First-principles data

## fluorinated monoclinic HfO2(-111), with 18.3 F per nm², surface F atom (bonded to 3 Hf; 3.5 Å below the adsorbate-free surface's top heavy atom; one of 2 alike) beside intact adsorbed AlEt3, coverage 0.76 per nm²
r2SCAN on r2SCAN+rVV10 geometries results
remark: the surface is metastable, as it has a lower form; partly dissociated, with a bond stretched by over 18%; a bond of the surface opens
Bader charge on F in the ground state: -0.78 e
net Bader charge of the core-ionized fluorine atom, core-hole charge included: -0.06 e
difference between the highest and lowest initial-state F 1s shifts of like atoms: 0.12 eV

## pristine hexagonal La2O3(0001), F atom (bonded to 4 La of the surface) of reacted MoF6 (split into F5MoO (with O from the slab, on La) and F (on La)), surface coverage 0.83 nm⁻²
r2SCAN on r2SCAN+rVV10 geometries results
remark: other products may be lower
Bader charge on F in the ground state: -0.82 e

## adsorbate-free (100) surface of Si0.5Ge0.5 with p(2×2)-ordered tilted dimers, F atom (bonded to C; one of 6 alike) of intact adsorbed hexafluorobutadiene, surface coverage 0.82 nm⁻²
r2SCAN on r2SCAN+rVV10 geometries results
remark: one random arrangement of the alloy
Bader charge on F in the ground state: -0.66 e
net Bader charge of the core-ionized fluorine atom, core-hole charge included: 0.04 e
adsorbate's uptake of Bader electrons in response to core ionisation (overstates the charge transfer): 0.32
difference between the highest and lowest initial-state F 1s shifts of like atoms: 0.61 eV

## additional F atom in a-Ta50N32O18, in one cell, at the most stable site, with nearby atoms Ta 2.05, Ta 2.08, O 2.69 Å away
r2SCAN results
remark: a most stable site has a host atom moved to another place, and a lower one may have been missed; a learned potential made the glass
q_Bader(F): -0.73 e
F partial volume (approx.): 4.6 Å^3
displacement of the most displaced host atom (O): 4.86 angstrom

## amorphous SiO2 slab with 2.1 –OSiMe3/nm² and 2.1 OH/nm² on its surface, F atom (bonded to Mo; one of 6 alike) of intact adsorbed MoF6, surface coverage 0.69 nm⁻²
r2SCAN on r2SCAN+rVV10 geometries results
remark: one small patch, and a learned potential made the glass; the surface is metastable, as it has a lower form; at best metastable, as a reacted form is lower
Bader charge on F in the ground state: -0.55 e
difference between the highest and lowest initial-state F 1s shifts of like atoms: 0.19 eV

## clean (0001) surface of cobalt, F atom (bonded to Hf; one of 2 alike) of intact adsorbed HfF4, surface coverage 1.19 nm⁻²
r2SCAN on r2SCAN+rVV10 geometries results
Bader charge on F in the ground state: -0.67 e
net Bader charge of the core-ionized fluorine atom, core-hole charge included: 0.03 e
adsorbate's uptake of Bader electrons in response to core ionisation (overstates the charge transfer): 0.55